formula & case & method & remark & result \\
\hline
(0001) surface of β-Si$_3$N$_4$ bearing 6.0 NH$_2$ and 6.0 NH per square nanometer & band of the scissor of NH2 bonded to Hf (mixed with the scissor of NH2 bonded to Hf and Si; scissor of NH2 bonded to Si; 2 modes per cell) at the reacting site before the step N-HfCl(NH2)2* + NH3 → N-Hf(NH2)3* + HCl (earlier: HfCl4 binds at N-H and loses Cl as HCl, then NH3 replaces the grafted group's Cl with NH2, releasing HCl (twice)), cell area 1.5 nm² & r²SCAN+rVV10 & not checked against measurements & infrared intensity (per cell, field normal to the surface) 43 km/mol \\
CH$_3$/Si(111) at 1 ML coverage (one CH$_3$ atop each surface Si) & band of the Si-C stretch of CH3 bonded to Si (9 modes per cell), cell area 1.2 nm² & r²SCAN+rVV10 & not checked against measurements & infrared intensity (per cell, field normal to the surface) 26 km/mol \\
bare molybdenum (110) substrate & band of the bend of CH bonded to two C and two Mo (mixed with the bend of CH bonded to two C and Mo; the 2nd highest in wavenumber of 5 such; 2 modes per cell) at the reacting site after the step C5H5* → C5H4* + H* (earlier: Cp is adsorbed alone), cell area 1.1 nm² & rev-vdW-DF2 & not checked against measurements; the product may have lower forms & infrared intensity (per cell, field normal to the surface) 0.8 km/mol \\
α-cristobalite SiO$_2$(101) surface with 4.9 single silanol groups per nm² & band of the Hf-O stretch of OH bonded to Hf (the higher in wavenumber of 2 such; one mode per cell) at the reacting site before the step Hf-O-H* + SiMe3(NMe2) → Hf-O-SiMe3* + HNMe2 (earlier: HfCl4 binds at O-H and loses Cl as HCl, then H2O replaces the grafted group's Cl with OH, releasing HCl (three times)), cell area 1.6 nm² & DFT (PBEsol) & not checked against measurements; less sure, as it couples to atoms that were held; rough, from few k-points & infrared intensity (per cell, summed over both in-plane directions) 210 km/mol \\
adsorbate-free (0001) surface of the α polymorph of Al$_2$O$_3$ & band of the symmetric N-C stretch of CH3 bonded to N (the lower in wavenumber of 2 such; one mode per cell) at the reacting site after the step SiMe2(NMe2)2 → SiMe2(NMe2)* + NMe2*, cell area 1.4 nm² & DFT (PBEsol) & not checked against measurements; other bonds also changed, which the equation doesn't show; the product may have lower forms & infrared intensity (per cell, field normal to the surface) 24 km/mol \\
amorphous InGaZnO$_4$ with a surface OH density of 6.9 nm⁻² & band of the rock of CH3 bonded to Si (the 2nd highest in wavenumber of 3 such; one mode per cell) at the reacting site before the step O-H* + O-SiMe2(NMe2)* → (O)2SiMe2* + HNMe2 (earlier: SiMe2(NMe2)2 binds at O-H and loses NMe2 as HNMe2), cell area 1.2 nm² & r²SCAN+rVV10 & not checked against measurements; one small patch, and a learned potential made the glass & infrared intensity (per cell, field normal to the surface) 0.2 km/mol \\
aminated monoclinic HfO$_2$(001) with 3.8 bridging NH$_2$ and 3.8 bridging OH per square nanometre & band of the Hf-N stretch of NH bonded to three Hf (mixed with the antisymmetric Hf-O stretch of O bonded to three Hf; skeletal bend at Hf bonded to N and five O; the lower in wavenumber of 2 such; one mode per cell) at the reacting site after the step N-H* + HfCl4 → N-HfCl3* + HCl, cell area 1.1 nm² & rev-vdW-DF2 & not checked against measurements; the product may have lower forms; less sure, as it couples to atoms that were held & infrared intensity (per cell, field normal to the surface) 7.5 km/mol \\
H-terminated Ge(110) (apart from the reaction site) & band of the bend of GeH bonded to three Ge (mixed with the Ge-B stretch of BH2 bonded to Ge; 7 modes per cell) at the reacting site after the step BH3(g) → BH2* + H* (at two bonded surface atoms (bare Ge and bare Ge)), cell area 1.4 nm² & rev-vdW-DF2 & not checked against measurements; the product may have lower forms & infrared intensity (per cell, field normal to the surface) 4.1 km/mol \\
O/Ru(0001) at θ = 1/4 ML, hcp hollow sites, (2×2) & band of the symmetric N-C stretch of CH3 bonded to N (4 modes per cell) at the reacting site after the step Ti(NMe2)4 → Ti(NMe2)3* + NMe2*, cell area 1.0 nm² & rev-vdW-DF2 & not checked against measurements; the product may have lower forms & infrared intensity (per cell, field normal to the surface) 37 km/mol \\
bare copper (111) substrate & band of the C-C stretch of CH bonded to two C (mixed with the bend of CH bonded to two C; the 3rd highest in wavenumber of 3 such; one mode per cell) at the reacting site after the step aniline → NHPh* + H* (aniline dissociates at a bond to H), cell area 0.9 nm² & r²SCAN+rVV10 & not checked against measurements; the product may have lower forms & infrared intensity (per cell, field normal to the surface) 0.2 km/mol \\
Si0.5Ge0.5(100), with OH on each dimer's Si and H on its Ge, on alternate sides of the row & band of the antisymmetric C-H stretch of CH3 bonded to N (the higher in wavenumber of 2 such; 3 modes per cell) at the reacting site after the step O-H* + Hf(NMe2)4 → O-Hf(NMe2)3* + HNMe2, 1.2 nm² cell & r²SCAN+rVV10 & not checked against measurements; one random arrangement of the alloy; the product may have lower forms & infrared intensity (per cell, field normal to the surface) 6.9 km/mol \\
bare rhodium (111) substrate & band of the bend of SiH bonded to Cl and two Rh (the higher in wavenumber of 2 such; one mode per cell) at the reacting site before the step SiH2Cl* → SiH2* + Cl* (earlier: SiH2Cl2 dissociates at its bond to Cl), cell area 1.0 nm² & r²SCAN+rVV10 & not checked against measurements & infrared intensity (per cell, field normal to the surface) 9.5 km/mol \\
bare InP(110) surface & band of the antisymmetric Si-C stretch of CH3 bonded to Si (mixed with the rock of CH3 bonded to Si; one mode per cell) at the reacting site after the step SiMe3(NMe2) → SiMe3* + NMe2*, cell area 1.5 nm² & DFT (PBEsol) & not checked against measurements; the product may have lower forms; rough, from few k-points & infrared intensity (per cell, summed over both in-plane directions) 15 km/mol \\
AlN(10-10), with one NH2 on each top Al and one H on each top N & band of the bend of NH bonded to Al and Hf (mixed with the Al-N stretch of NH2 bonded to Al; the higher in wavenumber of 2 such; one mode per cell) at the reacting site after the step N-H* + N-Hf(NH2)3* → (N)2Hf(NH2)2* + NH3 (earlier: HfCl4 binds at N-H and loses Cl as HCl, then NH3 replaces the grafted group's Cl with NH2, releasing HCl (three times)), 0.9 nm² cell & rev-vdW-DF2 & not checked against measurements; the product may have lower forms & infrared intensity (per cell, field normal to the surface) 12 km/mol \\
bare iridium (111) substrate & band of the umbrella of CH3 bonded to C (2 modes per cell) at the reacting site after the step ZnEt* → Zn* + Et* (earlier: ZnEt2 dissociates at its bond to Et), cell area 1.0 nm² & r²SCAN+rVV10 & not checked against measurements; noisy force constants; the product may have lower forms & infrared intensity (per cell, field normal to the surface) 0.1 km/mol \\